DFT results

Compound & Symmetry & Method & Result \\
\hline
Na$_2$PdCl$_4$ & P2$_1$/c, No. 14 & r²SCAN+rVV10 & density 3.13 g/cm³; energy above competing phases 32 meV/atom; cohesive energy 3.21 eV/atom \\
Li$_3$La$_2$P$_3$ & R-3m, No. 166 & r²SCAN & energy of formation -1.32 eV per atom \\
TlCl$_2$ & I4$_1$/a, No. 88 & r²SCAN+rVV10 & energy of formation -1.04 eV per atom \\
LiLuO$_2$ & R-3m, No. 166 & r²SCAN & density 7.65 g/cm³; energy above competing phases 76 meV/atom; cohesive energy 5.97 eV/atom \\